DFT results

formula & case & functional & remark & result \\
\hline
amorphous InZnO_x (In/Zn = 1/3) & O atom (neighbours Zn at 2.01 Å (which has 4 O), Zn at 2.05 Å (4 O), Zn at 2.06 Å (4 O), In at 2.18 Å (5 O)), defect-free, melt-quenched sample 5 & DFT-r2SCAN & not checked against measurements; a learned potential made the glass & initial-state ΔBE(O 1s) vs. the O mean in the defect-free film 0.24 eV \\
adsorbate-free Cu(100) & C atom (bonded to H and 2 C, and to Cu of the surface; one of 5 alike) of intact adsorbed aniline, areal coverage of 0.99 per square nanometer & r2SCAN on r2SCAN+rVV10 geometries & - & atoms-in-molecules (AIM) charge on C in the ground state -0.13 e; net Bader charge of the core-ionized carbon atom, core-hole charge included -1.25 e; adsorbate's uptake of Bader electrons in response to core ionisation (overstates the charge transfer) 0.85; range of initial-state C 1s core-level shifts among like atoms (max − min) 0.17 eV \\